First-principles data

formula & space group & system & functional & remark & result \\
\hline
single niobium solute atom on a substitutional site 2.2 Å below the (110) surface of tantalum & - & - & RPBE on rescaled rev-vdW-DF2 geometries & the same calculation in rev-vdW-DF2 missed its lab check on pure metals & substitution energy (Nb taken from solid Nb, Ta returned to solid Ta) 0.00 eV; segregation energy (from the like site 4.6 Å deep, negative if this site is favored) 0.01 eV \\
monoclinic HfO$_2$ & - & ($\mathrm{F_{O}}$–$\mathrm{Y_{Hf}}$) defect complex, charge +1, spin 1/2, on the O site with 3 Hf at a mean 2.08 Å, about C1 symmetry, nucleus: Hf with 7 O at 2.04 to 2.24 Å, 2.15 Å from the atom with the most spin & HSE06 & the isotropic part lacks core polarization & isotropic ¹⁷⁷Hf hyperfine coupling a -17.0 MHz; axial ¹⁷⁷Hf hyperfine coupling b (A∥ = a + 2b) -0.73 MHz \\
cubic Y$_2$O$_3$ & #206 & $\mathrm{H_{i}}$, M$_{tot}$ = 0 μ_B at q = +1, M$_{tot}$ = 1 μ_B at q = 0 & HSE06 & one charge is never the lowest (negative U); from an extrapolated curve; such barriers missed their lab check, and real ones can be far lower & classical capture barrier from the configuration-coordinate curves (electron capture at charge +1) 0.10 eV; Marcus capture barrier (electron capture at charge +1) 0.11 eV \\
bare α-quartz SiO$_2$(0001) reconstructed with surface Si-O-Si bridges & - & band of the rock of CH3 bonded to Si (mixed with the antisymmetric Si-C stretch of CH3 bonded to Si; the 3rd highest in wavenumber of 3 such; 2 modes per cell) at the reacting site after the step SiMe3(NMe2) → SiMe3* + NMe2*, 1.4 nm² surface cell & rev-vdW-DF2 & not checked against measurements; the product may have lower forms & infrared intensity (per cell, field normal to the surface) 13 km/mol \\
diamond cubic Si & #227 & ($\mathrm{Au_{Si}}$–$\mathrm{Se_{Si}}$) defect complex, charge +2, spin 1/2, about Cs symmetry, nucleus: Si with 3 Si at 2.32 to 2.38 Å and 1 Au at 2.43 Å, 4.04 Å from the atom with the most spin, mean of 2 alike & HSE06 & the isotropic part lacks core polarization & isotropic ²⁹Si hyperfine coupling a -17.3 MHz; axial ²⁹Si hyperfine coupling b (A∥ = a + 2b) -9.33 MHz \\
hexagonal La2O3 & P-3m1 & Ti on La's site, net spin 1 μB at charge +2 and 0 μB at charge +1 & HSE06 + one-dimensional multiphonon theory & the host also self-traps holes; from an extrapolated curve; such values missed their lab check badly, and real capture can be far faster & direct multiphonon capture cross-section at 300 K (hole capture at charge +1) 1.4e-17 cm²; direct multiphonon capture cross-section at 150 K (hole capture at charge +1) 2.6e-18 cm²; direct multiphonon capture cross-section at 450 K (hole capture at charge +1) 2.9e-17 cm²; direct multiphonon capture coefficient at 300 K (hole capture at charge +1) 1.1e-10 cm³/s; activation energy of the capture cross-section near 300 K (hole capture at charge +1) 0.05 eV \\
rutile SnO$_2$(110) with 14.0 H/nm² adsorbed on the clean surface & - & removal of one surface atom as H2O(g), 1.29 nm² supercell & rev-vdW-DF2//r2SCAN+rVV10 & not checked against measurements; a rebuilt layer, which a real surface needn't reach; an upper bound; electrons probably enter the slab's conduction band, so it's sensitive to the cell and method; sensitive to the slab's thickness & removal energy (at the easiest site found, with any ligands taken from the surface) 0.81 eV \\
a-InZnO (In:Zn = 1:2) & - & In atom (bonded to 6 O; 2.72 Å from the defect) at interstitial H (charge +1; as a hydroxyl; nearest metals Zn at 2.3 Å, Zn at 2.4 Å, In at 2.5 Å, Zn at 2.5 Å and Zn at 2.6 Å) & HSE06 on r2SCAN geometries & such values missed their lab check, which had only other elements; a learned potential made the glass & quadrupole coupling C_Q of ¹¹⁵In -96 MHz \\